Simulation summary

Crystal  Space group  Case  Method  Remark  Result
beta-Si3N4  P63/m  interstitial Si, charge -3, spin 1/2, about C3h symmetry, nucleus: Si with 3 Si at 2.34 Å, part of the defect and with the most spin  HSE  -  spin-up minus spin-down electron count in the atom's Voronoi cell 0.660 electrons; s contribution to the site's PAW-sphere spin magnetisation 0.010 electrons; spin-up minus spin-down p occupation in the atom's PAW sphere 0.229 electrons; d contribution to the site's PAW-sphere spin magnetisation -0.002 electrons
4H-SiC  P6_3mc, #186  defect pair of O at the C position and O at the C position, 4H polytype, charge -1, spin 1/2, on the hexagonal site of C and the hexagonal site of C, about C1 symmetry, nucleus: Si with 1 O at 1.86 Å and 3 C at 1.92 to 1.94 Å, with the most spin  HSE  -  spin-up minus spin-down electron count in the atom's Voronoi cell 0.241 electrons; s contribution to the site's PAW-sphere spin magnetisation 0.029 electrons; spin-up minus spin-down p occupation in the atom's PAW sphere 0.068 electrons; d contribution to the site's PAW-sphere spin magnetisation 0.015 electrons
monoclinic HfO2  -  defect pair of La at the Hf position and H in an interstitial position, charge -1, spin 1/2, about C1 symmetry, nucleus: La with 7 O at 2.24 to 2.48 Å and 1 H at 2.83 Å, part of the defect, 3.51 Å from the atom with the most spin  r²SCAN on HSE06 geometries  this charge is never the stable one  spin-up minus spin-down electron count in the atom's Voronoi cell 0.004 electrons
InP  -  indium–phosphorus divacancy, charge -1, spin 1/2, about C3v symmetry, nucleus: P with 4 In at 2.56 Å, 6.33 Å from the atom with the most spin, mean of 3 alike  r²SCAN on HSE06 geometries  this charge is never the stable one  spin-up minus spin-down electron count in the atom's Voronoi cell 0.008 electrons
hexagonal La2O3  P-3m1, #164  oxygen divacancy, charge -2, spin 1, on the O site with 6 La at a mean 2.73 Å and the O site with 4 La at a mean 2.39 Å, about Cs symmetry, nucleus: La with 7 O at 2.35 to 2.80 Å, 5.36 Å from the atom with the most spin, mean of 2 alike  DD-PBE0 on HSE06 geometries  -  spin-up minus spin-down electron count in the atom's Voronoi cell 0.025 electrons
ordered Hf0.5Zr0.5O2  Pc, #7  defect pair of C at the O position and an O monovacancy, polar orthorhombic phase, Hf and Zr in alternate (001) planes, charge -1, spin 1/2, on the O site with 1 Hf and 2 Zr at a mean 2.11 Å and the O site with 2 Hf and 2 Zr at a mean 2.19 Å, about C1 symmetry, nucleus: C with 2 Zr at 2.08 to 2.18 Å and 2 Hf at 2.12 to 2.15 Å, part of the defect, 4.43 Å from the atom with the most spin  r²SCAN on HSE06 geometries  this charge is never the stable one  spin-up minus spin-down electron count in the atom's Voronoi cell 0.062 electrons
Si  -  Hf in an interstitial position, charge 0, spin 1, about C3v symmetry, nucleus: Si with 4 Si at 2.32 to 2.49 Å and 1 Hf at 2.47 Å, 2.47 Å from the atom with the most spin  r²SCAN on HSE06 geometries  the ground state is unsure; sensitive to the k-mesh  spin-up minus spin-down electron count in the atom's Voronoi cell 0.036 electrons
zinc-blende Si0.5Ge0.5  F-43m, #216  germanium–silicon divacancy, an ordered alloy, charge +1, spin 1/2, about Cs symmetry, nucleus: Si with 4 Ge at 2.39 to 2.42 Å, 3.94 Å from the atom with the most spin, mean of 2 alike  HSE  -  spin-up minus spin-down electron count in the atom's Voronoi cell 0.026 electrons; s contribution to the site's PAW-sphere spin magnetisation 0.003 electrons; spin-up minus spin-down p occupation in the atom's PAW sphere 0.009 electrons; d contribution to the site's PAW-sphere spin magnetisation 0.001 electrons
GaP  -  native Ga interstitial, charge 0, spin 1/2, about Cs symmetry, nucleus: P with 4 Ga at 2.35 to 2.36 Å, 5.31 Å from the atom with the most spin, mean of 2 alike  r²SCAN on HSE06 geometries  this charge is never the stable one; the state is in doubt  spin-up minus spin-down electron count in the atom's Voronoi cell 0.013 electrons
beta-Ga2O3  C2/m  Cr on Ga's site, charge +2, spin 1/2, on the Ga site with 4 O at a mean 1.84 Å, about Cs symmetry, nucleus: O with 1 Cr at 1.71 Å and 2 Ga at 1.92 to 2.13 Å, 1.71 Å from the atom with the most spin, mean of 2 alike  r²SCAN on HSE06 geometries  -  spin-up minus spin-down electron count in the atom's Voronoi cell 0.001 electrons
alpha-quartz SiO2  -  defect pair of C at the O position and Mg at the Si position, charge 0, spin 1, about C1 symmetry, nucleus: C with 1 O at 1.35 Å and 1 Si at 1.84 Å, part of the defect and with the most spin  r²SCAN on HSE06 geometries  the ground state is unsure  spin-up minus spin-down electron count in the atom's Voronoi cell 1.567 electrons
hafnon (HfSiO4)  -  P at the Si position, charge 0, spin 1/2, about C2 symmetry, nucleus: Si with 4 O at 1.62 to 1.63 Å, 5.5 Å from the atom with the most spin, mean of 2 alike  HSE  this charge is never the stable one  spin-up minus spin-down electron count in the atom's Voronoi cell 0.001 electrons
sinoite (Si2N2O)  -  defect pair of Al at the Si position and a N monovacancy, charge +1, spin 1/2, about C1 symmetry, nucleus: Si with 1 O at 1.59 Å and 2 N at 1.69 Å, 3.12 Å from the atom with the most spin  DD-PBE0 on HSE06 geometries  this charge is never the stable one; not fully relaxed  spin-up minus spin-down electron count in the atom's Voronoi cell 0.278 electrons